DFT results

| Formula | Space group | Case | experiment | Functional | Remark | Result |
|---|---|---|---|---|---|---|
| PbS5 | P21/m | (001) surface | - | r2SCAN+rVV10 | - | surface energy 0.15 J m⁻² |
| B6MoW2(310) surface | Cmcm, No. 63 | - | - | r²SCAN | - | vacuum work function 4.36 eV |
| S5Sb3Tl | P21/c, No. 14 | - | - | r2SCAN, of the electrons alone, at long wavelengths | - | birefringence Δn 0.550; n 3.159 |
| Se2S | C2 | - | - | r2SCAN+rVV10 | - | theoretical density 4.04 g cm⁻³; ΔE vs. competing phases 35 meV/atom; cohesive energy per atom 2.79 eV per atom |
| Fe5Co5Al6Si4 | I-4 | spin-orbit: if heavy | - | r²SCAN | - | line resistivity at 8 nm linewidth and 300 K (square cross-section, r2SCAN with any spin-orbit coupling correction) 32.7 μΩ·cm |
| CaGeN2 | Pna21, No. 33 | - | - | r²SCAN | without LO-TO splitting | top zone-centre optical mode 798 1/cm |
| Ag2CuO4 | P21, No. 4 | - | - | r2SCAN+U | - | mean atomic volume 12.1 Å^3/atom |
| Cu9La2Mn3P7 | P-6, No. 174 | - | - | r²SCAN | - | shear modulus 59 GPa; Young's modulus E 150 GPa |
| Al2GaMoNb4 | I4/mcm, No. 140 | - | - | r²SCAN | - | formation energy from the elements -0.33 eV per atom |
| inverse spinel nickel cobalt oxide | Imma, No. 74 | - | - | phonons alone in PBEsol, with the spins held in order, at 300 K | - | intrinsic (phonon-limited) resistivity ρ at room temperature 92.49 μΩ·cm; electronic mean free path ℓ (300 K, phonon scattering only) 3.7 nm |
| In4GaN5 | I-4 | (121) surface | - | r2SCAN+rVV10 | may be polar | surface energy 2.21 J m⁻² |
| Be2Ir | Cmcm, No. 63 | - | - | r2SCAN+rVV10, from the Fermi surface | - | mean intraband plasma frequency 5.84 eV |
| Co2SnTeZr2 | I-42d, No. 122 | - | - | HSE | - | computed bandgap energy 1.45 eV |
| dysprosium sesquisulfide | Pnma, No. 62 | - | band gap 1.77 eV (orthorhombic) | HSE | 4f levels left out | computed minimum direct band gap 1.52 eV |
| platinum disulphide | R-3m, No. 166 | gap: HSE06, wavelength: 589, thickness: 500 | - | r²SCAN | - | computed Kane parameter Ep for the transition across the lowest direct bandgap 0.97 eV |
| Ag5Ta3F20 | Cmm2 | (111) surface | - | r²SCAN | perhaps lowered by a distortion | surface energy 0.14 J m⁻² |
| LiBeSb | R3m | (10-14) surface | - | r2SCAN+rVV10 | may be polar | surface energy 0.94 J m⁻² |
| Bi2O5Ti | Pnma, No. 62 | - | - | r²SCAN | - | formation energy from the elements -2.06 eV per atom |
| germanium oxide | P2/m, No. 10 | - | GeO2 (rutile, P42/mnm): band gap 4.68 eV | HSE | - | computed bandgap energy 3.96 eV |
| AlGe2P | Pmm2, No. 25 | - | - | r²SCAN | - | formation energy from the elements -0.35 eV per atom |
| magnesium dicarbide | P-6m2, No. 187 | - | - | r²SCAN | - | computed minimum direct band gap 0.34 eV |
| GaIn5O8 | F-43m, No. 216 | - | - | r2SCAN+rVV10 | - | bulk modulus B0 149 GPa |
| C5Ti4V(001) surface | I4/m, No. 87 | - | - | r²SCAN | - | vacuum work function 4.24 eV |
| CdHgS4Zn2 | I-42m, No. 121 | - | - | r2SCAN, without spin-orbit coupling, over all directions | - | me* 0.16 mₑ |
| Co4HfMn | F-43m, No. 216 | - | - | r²SCAN | - | net magnetic moment μ 1.58 μB/atom |
| cubic Y2O3 | Ia-3 | (111) surface | Y2O3 (cubic, Ia-3): mean surface energy 1.66 J/m² (surface enthalpy) | r²SCAN | - | surface energy 1.07 J m⁻² |
| Cu2HgSiTe4 | I-4, No. 82 | - | - | perturbation theory (r2SCAN) | - | high-frequency dielectric constant ε∞ used in the AMSET calculation 13.2 |
| GeS4Sn3 | R3, No. 146 | - | - | r2SCANh | without LO-TO splitting | top zone-centre optical mode 307 1/cm |
| HfMo | Pm-3m, No. 221 | - | - | r²SCAN | the magnetic order is undecided | highest magnetic moment on any atom 0.39 μ_B; μ_0M_s 0.18 T; absolute spin polarisation at the Fermi level 18 %; energy of the lowest non-ferromagnetic order relative to the ferromagnetic state 2.2 meV per magnetic atom |
| CsInSi7Te12 | P1, No. 1 | temperature: 300 | - | HSE | - | largest principal value of the lattice thermal conductivity tensor at room temperature (HSE06, phonon BTE) 0.19 W m⁻¹ K⁻¹; Tr(κL)/3 of the isotope-pure crystal at room temperature from the phonon Boltzmann equation with HSE06 0.17 W m⁻¹ K⁻¹; four-phonon scattering fraction for heat-carrying phonons at room temperature (BTE, HSE06) 37.6 %; MFP below which phonons contribute 50% of κ_lat at room temperature (HSE06, BTE) 7.2 nm; HSE06 lattice thermal conductivity in the a direction at room temperature from the phonon BTE 0.17 W m⁻¹ K⁻¹; bb component of the lattice thermal conductivity tensor at room temperature (BTE with HSE06 force constants) 0.17 W m⁻¹ K⁻¹ |
| BCuSe3Sr | P63/m, No. 176 | - | - | HSE06, of the electrons alone, at long wavelengths | - | birefringence Δn 0.487; n 2.160 |
| O5TiW | I-4, No. 82 | - | - | r2SCAN+U | - | optical permittivity ε_opt 5.63; lowest optical phonon frequency -122 1/cm; highest zone-centre vibrational frequency including the LO shift 1017 1/cm; largest principal refractive index 2.39; largest principal Born effective charge of W 11.82 e |